Simulation summary

* Y2O3 (yttria) (space group R-3c, No. 167), (0001)-oriented surface, 14.9 Å film: HSE06@PBE ionization energy 4.68 eV
* SnSiGe8C2 (space group Cm, No. 8): AM05 formation energy 0.37 eV atom⁻¹
* Mg2SnZn3S3Se3(10-10) (space group P31m, No. 157), 18.1 Å film: PET-OMat-S+D3(BJ) (machine-learned potential) surface formation energy 0.40 J m⁻²
* Nb3WSi8 (space group Immm, No. 71), neutral niobium-site vacancy (VNb) (site 1 of 2), 36-atom cell: RPBE density of electronic states g(E) within roughly 0.4 eV on either side of the Fermi level 0.375 states/eV per atom